{"formula": "adsorbate-free Cu (111) facet", "case": "surface Cu atom (bonded to 9 Cu, and to Al of the adsorbate; level with the adsorbate-free surface's top heavy atom; one of 2 alike) beside intact adsorbed AlMe2(OiPr), at a coverage of 0.67/nm²", "xc": "PBEsol ΔSCF on r2SCAN+rVV10 geometries", "remark": "its lab check passed, but had no case like this", "EB(Cu 2p3/2) (EF = 0, calibrated to one experimental line) [eV]": 932.72, "Cu 2p3/2 relative binding energy (substrate line set to zero) [eV]": -0.09}